Crystal  Symmetry  System  Theory  Remark  Result  expt.
tetragonal MoGe₂  -  +1.6% uniaxial strain along [001], other dimensions held  HSE06  -  lowest Γ-point phonon frequency excluding acoustic modes (imaginary reported as negative) 187.8 cm^-1  -
CuLa  P6₃/mmc  on the lattice of LaIr  r²SCAN  doubtful  average electron speed at the Fermi level 2.773 10⁵ m/s  -
PdPtCa₂  Fm3̄m  -  TPSS  doubtful  average electron speed at the Fermi level 5.470 10⁵ m/s  -
CuO  P4₂/mmc  +1.5% biaxial strain in the (100) plane  r²SCAN  -  lattice parameter c 5.199 Å; density 6.059 g/cm^3; mean nearest-neighbour distance 1.940 Å; shortest O–neighbor distance in the first coordination shell 1.934 Å; distance from oxygen to the furthest atom in its first coordination sphere 1.958 Å; out-of-plane strain ε⊥ for the (100) orientation -1.437 %  unstrained CuO (C2/c): density 6.4 g/cm³ (293 to 298 K)
ZnHg₂Se₃  P3m1  at 8 GPa  HSEsol  -  cell volume per atom 23.6 Å3/atom  -
InHg₂AgSe₄  I4̄2m  -  HSE06  -  effective mass of electrons 0.04 m_0  -
NiPtZr₂Ge₂  R3m  -  SCAN+rVV10  -  mh* (harmonic average over directions) 0.646 m_0  -
GaScO₂Se  P4mm  -  r²SCAN  -  highest zone-center phonon frequency of the computed cell 687.7 cm^-1  -